DFT results

We ran PET-OMAD-S (machine-learned potential) on tetragonal Y₆Cu₂ZnAg₃ in I4mm and found that its heat of formation is -0.30 eV per atom.

When the cubic Fr₂NaInF₆ (110) surface in Fm3̄m (12.7 Å film) is calculated with r²SCAN+SOC, the valence band maximum below the vacuum level is 7.74 eV.

We ran DFT-PBEsol on monoclinic Ca₃Pd₄Bi₂ in C2/m and found that its density of states within about 0.2 eV of the Fermi energy is 0.353 states/eV per atom, its Voigt–Reuss–Hill shear modulus is 22.98 GPa, its modulus of elasticity (Hill average) is 61.32 GPa, its Poisson's ratio (Hill) is 0.334, its polycrystalline longitudinal sound velocity is 3.457 km s⁻¹ and its transverse acoustic velocity v_T in polycrystalline form is 1.725 km s⁻¹.

We ran BEEF-vdW on the Nᵢ⁰ defect in orthorhombic RuRhAl₁₂ in Amm2 (28-atom cell) and found that its density of states within about 0.4 eV of the Fermi energy is 0.286 states/eV per atom.

We ran hybrid DFT (HSE06) on the monoclinic ordered CdS₀.₂Te₀.₈ (010) surface in Cm (6.8 Å film) and found that its computed minimum direct band gap is 2.288 eV.

When the tetragonal Y₄AgAl₃ (110) surface in P4/mmm (5.0 Å film) is calculated with hybrid DFT (HSE06), the E_vac − E_F is 3.10 eV.

When the rhombohedral RbCrSe₂ (112̄0) surface in R3m (7.6 Å film) is calculated with BLYP, the conduction band minimum below the vacuum level is 2.54 eV.

When rhombohedral ScAl₂CNO in R3̄m is calculated with hybrid DFT (HSE06), the computed max. energy gap near E_F is 1.111 eV and the computed electronic gap between occupied and empty levels is 1.111 eV.